First-principles data

crystal & space group & method & result \\
\hline
Cl₁₂PdRb₄Sb & P4/mmm & r²SCAN+rVV10 & per-atom electron population of the occupied Rb(4p) states 6.0; normalized first moment of the occupied Rb 4p projected density of states about E_F -10.15 eV; per-atom electron population of the occupied Pd(4d) states 8.3; normalized first moment of the occupied Pd 4d projected density of states about E_F -4.72 eV; per-atom electron population of the occupied Sb(5s) states 1.6; normalized first moment of the occupied Sb 5s projected density of states about E_F -9.70 eV \\
Ni2IrZn & Cmmm & DFT-r2SCAN & volume 12.1 Å³ per atom \\
Fe(H₂PO₂)₃ (ferric hypophosphite) & R3̄ & r²SCAN+rVV10 & Weiss temperature -15 K \\
TlCoVCl₆ (thallium cobalt vanadium chloride) & C2 & r²SCAN+U+rVV10 & m_e* (13° from a*) 6.8 m0; effective electron mass at 13° to the c direction 25 m0; effective mass of electrons along the crystallographic b axis 33 m0 \\
CrNpCl₆ (chromium neptunium chloride) & C2/m & r²SCAN+U+rVV10 & calculated direct band gap 0.19 eV; calculated SOC-corrected band gap 0.00 eV \\
Mg₂Ni₃P (magnesium nickel phosphide) & P6₃/mmc & DFT-r2SCAN & Ni 3d projected DOS at the Fermi level (states/eV per Ni atom) 0.76; P 3p projected DOS at the Fermi level (states/eV per P atom) 0.55 \\
Ba-In-Bi compound Ba₂In₂Bi₃ & C2/m & r²SCAN+rVV10 & N(E_F) with SOC 0.18 per eV per atom \\
As₃Ge₂Mg₂P & C2 & DFT-r2SCAN & B/G ratio 2.03; longitudinal sound velocity v_L 5.15 km/s; transverse wave speed c_T 2.81 km/s; mean sound velocity v_m 3.13 km/s; Debye temp. 324 K; minimum lattice thermal conductivity κ_min 0.72 W/mK \\
Cs2TlCd2Cl7 & I4/mmm & r²SCAN+rVV10 & normalized first moment of the occupied Cd 4d projected density of states about the VBM -6.64 eV; per-atom electron population of the occupied Cl(3p) states 5.7; normalized first moment of the occupied Cl 3p projected density of states about the VBM -1.22 eV \\
Sc-Hf-Ir-Au compound ScHfIrAu & P4mm & DFT-r2SCAN & real part of the dielectric function at 633 nm -5.1; imaginary part of the dielectric function at 633 nm 9.7 \\
Pd₂PuO₆ (palladium plutonium oxide) & P3̄1m & DFT-r2SCAN & m_e* in the ab plane 8.3 m0; electron mass parallel to the c-axis 29 m0 \\
Ta4VRu3 & P4/mmm & DFT-r2SCAN & volume 15.6 Å³ per atom \\
FeTaO₄ (iron(III) tantalate) & C2/m & r²SCAN+U & m*_h,b 3.3 m0; hole eff. mass (3° from c) 3.4 m0; hole mass 3° off the bc-plane normal 37 m0 \\
BiK₂MoO₈P & Ibca & DFT-r2SCAN & calculated band gap 3.89 eV \\
CaMgRhGe2 & I-4m2 & DFT-r2SCAN & L* (CIELAB colour) 70; a* 1; yellowness (b*) -6; chroma in the CIE L*a*b* colour space 6 \\
Tl₂CeMgSe₄ (thallium cerium magnesium selenide) & P2/m & DFT-HSE06 & calculated band gap 0.94 eV \\
Br₃La₉Sb₁₆ & P6₃/m & r²SCAN+rVV10 & calculated E_g^dir (with SOC) 0.21 eV \\
La-Ru compound LaRu₂ & P6₃/mmc & DFT-r2SCAN & Drude plasma frequency 3.62 eV; v_F,rms 3.26 ×10⁵ m/s; bulk resistivity × electron mean free path 13.7 ×10⁻¹⁶ Ω m²; lowest free-carrier plasma energy 3.49 eV; ω_p,max 3.68 eV; resistivity–mean free path product along the best axis 12.6 ×10⁻¹⁶ Ω m² \\
Cs4Pb3F10 & I4/mmm & DFT-HSE06 & calculated band gap 4.07 eV \\
C₁₅H₁₀ClFO & P1̄ & r²SCAN+rVV10 & volume 10.0 Å³ per atom \\
La-Pd-Ag-Zn compound La₂Pd₃AgZn₄ & P4̄m2 & DFT-r2SCAN & absorptive part of the interband relative permittivity at 0.5 eV 91; absorptive part of the interband relative permittivity at 0.75 eV 58; absorptive part of the interband relative permittivity at 1 eV 39; absorptive part of the interband relative permittivity at 1.25 eV 24; absorptive part of the interband relative permittivity at 1.5 eV 15; absorptive part of the interband relative permittivity at 2 eV 11 \\
Cs₂Cu₃ZrF₁₂ (cesium copper zirconium fluoride) & P2₁/m & DFT-r2SCAN & energy above hull (E_hull) 0.0 meV atom⁻¹; cohesive energy per atom 4.39 eV atom⁻¹; mass per unit volume 4.54 g/cm3 \\
C16H20Mo6N6NiO22 & P-1 & r²SCAN+rVV10 & average volume of nickel atoms by Bader partitioning 8.6 Å^3; average volume of molybdenum atoms by Bader partitioning 9.2 Å^3; average volume of carbon atoms by Bader partitioning 10.4 Å^3; average volume of oxygen atoms by Bader partitioning 15.2 Å^3; average volume of nitrogen atoms by Bader partitioning 12.2 Å^3; average volume of hydrogen atoms by Bader partitioning 4.1 Å^3 \\
Ti-Co-Ni compound Ti₄Co₃Ni & R3̄m & DFT-r2SCAN & small-sphere absorption in water over the 400–700 nm range 9.2 μm²/μm³; small-sphere absorption in water over the 700–1350 nm range 6.5 μm²/μm³ \\